Computed values

N₄Ti₃V (space group Cmmm, no. 65)
functional: GFN1-xTB (tight binding)
VRH shear modulus G: 109.5 GPa
polycrystalline Young's modulus (Hill): 282.8 GPa
Poisson's ratio from the Hill-averaged bulk and shear moduli: 0.292
vL (polycrystal): 7.812 km s⁻¹
transverse sound velocity vt of the polycrystalline aggregate: 4.237 km s⁻¹
Debye temperature from elastic constants: 689.0 K

tantalum pentoxide (space group C2/m, no. 12), [001]–[010] shear strain: +4.5%
functional: mBJ
median energy of optical transitions: 9.443 eV

AlBGaSb₃ (space group Cm, no. 8)
functional: r²SCAN+D3(BJ)
calculated electronic band gap: 0.31 eV

O₆Ta₂Ti (space group C2/m, no. 12), C2/m ordering, 33% unlike pairs
functional: PBEsol+DMFT
largest persistent d-electron local moment in the paramagnet: 0.403 Bohr magnetons
highest instantaneous on-site magnetic moment of the d electrons: 1.281 Bohr magnetons
quasiparticle mass enhancement factor m*/mb: 1.524